V_O–NH complex near the o-HfO2(100)/a-SiO2 interface, 0.3 Å into the orthorhombic HfO2 from interface 1 by HSE06 hybrid DFT (remark: one site in one model; a metastable level; this method missed its lab check) => CTL (+1/0) relative to the o-HfO2 VBM 1.14 eV
bixbyite indium(III) oxide, N_O–Ti_In pair, charge +1, spin 1/2, on the In site with 6 O at a mean 2.19 Å, about C1 symmetry, nucleus: N with 1 Ti at 2.02 Å and 3 In at 2.21 to 2.50 Å, part of the defect and with the most spin by DD-PBE0 on HSE06 geometries (remark: this charge is never the stable one) => ¹⁴N isotropic hyperfine coupling constant 22.3 MHz, ¹⁴N anisotropic hyperfine constant b (A∥ = a + 2b) 35.9 MHz, ¹⁴N nuclear quadrupole coupling constant 4.96 MHz, spin-up minus spin-down electron count in the atom's Voronoi cell 0.818 electrons
clean InAs(110), C atom (in C2H6Al; bonded to 3 H and Al; C-Al 1.95 Å) of the adsorbed product of the step AlMe3 → AlMe2* + Me*, coverage 0.64 per nm² by r2SCAN ΔSCF on r2SCAN+rVV10 geometries (remark: its lab check passed, but had no case like this; the product may have lower forms) => BE(C 1s) relative to E_vac of the surface prior to adsorption (single-line experimental calibration) 288.17 eV
SiH3CH3* → SiH2CH3* + H* step on Si-terminated NbSi2(10-12) at a CH3 precoverage of 7.8 nm⁻², 1.53 nm² cell by r2SCAN+rVV10//rev-vdW-DF2 (remark: the same calculation in rev-vdW-DF2 missed its lab check on clean surfaces' barriers; the barrier may be far too high, as the path may not begin at the reactant's lowest pose; the surface itself rearranges; the layer rearranges into a higher form than its reference, and a lower one may exist; may include a further rebuilding of the surface; any barrier to entering the layer is left out) => E_TS relative to the gas-phase reactant 0.03 eV